Relaxed structures from a DFT study of C on Se's site in MgZn7Se8 (F-43m)

They can include metastable forms and reference structures, such as a clean host or a free molecule. Learned potentials proposed many of the starting structures, and made any amorphous part.

A periodic cell (CMg4Se31Zn28, net moment 2 μB), relaxed in DD-RSH-CAM:
64
Lattice="0 11.4043 0 -11.4043 0 0 0 0 11.4043" pbc="T T T"
Zn -5.743 0.01 0.008
Zn -2.83 2.845 0.01
Zn -11.396 5.663 0.007
Mg -5.714 5.692 0.011
Zn -8.561 8.577 0.01
Zn -2.817 8.59 0.015
Mg -11.204 0.202 0.14
Zn -8.74 2.666 0.076
Se -4.28 1.426 1.423
C -9.844 1.563 1.429
Se -7.212 4.195 1.387
Se -9.981 7.126 1.422
Se -1.364 10.041 1.407
Se -1.325 4.165 1.456
Se -4.241 7.165 1.452
Se -7.241 10.082 1.457
Zn -8.829 0.203 2.785
Zn -11.204 2.578 2.785
Zn -5.736 2.86 2.816
Zn -8.547 5.671 2.816
Zn -2.812 5.657 2.824
Zn -5.749 8.595 2.824
Zn -0.011 8.563 2.832
Zn -2.843 11.395 2.832
Se -7.217 1.455 4.197
Se -9.951 4.189 4.198
Se -4.279 4.267 4.245
Se -7.139 7.127 4.245
Se -1.447 7.147 4.231
Se -4.259 9.959 4.231
Se -1.403 1.405 4.261
Se -10.001 10.003 4.261
Mg -5.724 0.023 5.659
Zn -8.541 2.864 5.715
Zn -2.842 2.854 5.683
Mg -11.383 5.683 5.659
Zn -5.697 5.709 5.678
Zn -2.859 8.548 5.687
Zn -8.552 8.564 5.683
Zn -0.024 11.382 5.731
Se -9.978 1.428 7.121
Se -4.245 1.446 7.145
Se -7.113 4.294 7.129
Se -1.444 4.264 7.132
Se -4.276 7.13 7.124
Se -9.96 7.162 7.145
Se -7.142 9.962 7.132
Se -1.446 9.96 7.153
Zn -8.543 0.001 8.546
Zn -0.001 2.864 8.546
Zn -2.838 0.008 8.591
Zn -5.698 2.856 8.566
Zn -8.55 5.708 8.566
Zn -2.842 5.708 8.555
Zn -11.399 8.569 8.591
Zn -5.698 8.564 8.555
Se -7.149 1.441 9.977
Se -1.387 1.443 9.999
Se -9.965 4.257 9.978
Se -4.233 4.256 9.968
Se -1.417 7.124 10.001
Se -7.151 7.173 9.967
Se -9.963 10.019 9.999
Se -4.282 9.99 10

A periodic cell (CMg4Se31Zn28, charge +2), relaxed in DD-RSH-CAM with forces of up to 0.14 eV/Å left:
64
Lattice="0 11.4043 0 -11.4043 0 0 0 0 11.4043" pbc="T T T"
Zn -0.008 5.649 0.04
Mg -5.636 5.74 0.008
Mg -11.169 0.089 0.311
Se -7.009 9.899 1.327
Se -4.251 1.445 1.376
Se -9.926 7.125 1.376
Se -1.513 10.028 1.421
Se -1.276 4.136 1.496
Se -7.128 4.284 1.465
Se -4.158 7.123 1.484
Zn -8.278 0.214 2.346
C -10.284 0.745 2.482
Zn -0.224 8.34 2.552
Zn -5.607 2.878 2.826
Zn -2.952 0.009 2.888
Zn -11.357 2.491 2.932
Zn -8.633 5.646 2.856
Zn -2.732 5.626 2.852
Zn -5.637 8.505 2.869
Se -10.397 10.805 3.691
Se -7.127 1.463 4.121
Se -9.987 4.138 4.195
Se -7.165 7.105 4.223
Se -1.713 1.539 4.346
Se -4.289 4.348 4.266
Se -1.395 7.168 4.278
Se -4.269 9.919 4.283
Zn -8.518 2.837 5.644
Mg -5.685 0.049 5.66
Mg -11.379 5.623 5.674
Zn -5.714 5.713 5.698
Zn -2.847 8.551 5.73
Zn -0.289 0.204 5.761
Zn -2.995 2.983 5.827
Zn -8.263 8.262 5.999
Se -9.982 1.415 7.053
Se -7.121 4.247 7.106
Se -4.273 7.119 7.121
Se -7.15 10.022 7.148
Se -4.245 1.419 7.225
Se -1.44 4.268 7.2
Se -10.017 7.162 7.172
Se -1.399 9.963 7.151
Zn -0.002 2.793 8.53
Zn -8.557 5.691 8.507
Zn -5.671 8.574 8.53
Zn -8.643 11.4 8.536
Zn -2.744 0.025 8.624
Zn -5.679 2.849 8.565
Zn -2.851 5.715 8.586
Zn -0.007 8.596 8.658
Se -10.001 4.284 9.935
Se -7.116 7.12 9.895
Se -4.24 9.983 9.93
Se -7.142 1.372 9.965
Se -4.223 4.23 9.98
Se -1.407 7.112 10.027
Se -1.273 1.4 10.088
Se -9.954 10.018 10.058
Zn -8.216 3.192 11.064
Zn -8.497 8.526 11.318
Zn -2.761 2.861 11.4
Zn -2.873 8.56 11.374
Zn -5.609 11.403 11.359

A periodic cell (CMg4Se31Zn28, charge +2), relaxed in DD-RSH-CAM:
64
Lattice="0 11.4043 0 -11.4043 0 0 0 0 11.4043" pbc="T T T"
Mg -5.664 5.726 0.003
Zn -0.003 5.684 0.042
Mg -11.286 0.057 0.297
Se -4.245 1.447 1.392
Se -9.957 7.157 1.407
Se -7.045 9.957 1.357
Se -1.605 9.978 1.36
Se -1.285 4.14 1.468
Se -7.144 4.272 1.478
Se -4.197 7.1 1.478
C -10.357 0.63 2.366
Zn -8.226 0.241 2.573
Zn -0.21 8.46 2.6
Zn -5.592 2.892 2.826
Zn -2.731 5.641 2.85
Zn -11.342 2.505 2.858
Zn -8.642 5.669 2.855
Zn -5.649 8.525 2.85
Zn -2.938 11.382 2.873
Se -10.397 10.693 3.628
Se -7.063 1.511 4.225
Se -9.976 4.113 4.169
Se -7.155 7.11 4.226
Se -1.629 1.477 4.32
Se -4.258 4.34 4.27
Se -1.379 7.165 4.261
Se -4.266 9.911 4.287
Mg -5.648 0.02 5.705
Zn -8.521 2.869 5.679
Mg -11.371 5.614 5.651
Zn -5.696 5.716 5.694
Zn -2.829 8.537 5.716
Zn -0.187 0.212 5.799
Zn -2.94 2.939 5.78
Zn -8.257 8.253 6.005
Se -9.954 1.449 7.103
Se -7.112 4.279 7.122
Se -4.27 7.13 7.123
Se -1.378 9.965 7.125
Se -4.221 1.436 7.214
Se -1.432 4.262 7.173
Se -10.015 7.145 7.16
Se -7.165 10.019 7.153
Zn -0.011 2.821 8.55
Zn -8.549 5.71 8.527
Zn -5.689 8.57 8.527
Zn -2.744 0.015 8.602
Zn -5.674 2.854 8.556
Zn -2.849 5.703 8.563
Zn -0.001 8.594 8.643
Zn -8.638 11.394 8.572
Se -7.132 7.15 9.926
Se -4.259 9.989 9.911
Se -7.124 1.383 9.96
Se -4.231 4.243 9.972
Se -9.997 4.297 9.95
Se -1.413 7.105 9.996
Se -1.306 1.406 10.062
Se -9.983 10.023 10.064
Zn -8.215 3.186 11.065
Zn -2.928 8.51 11.329
Zn -5.61 0.002 11.372
Zn -2.783 2.857 11.386
Zn -8.528 8.552 11.352
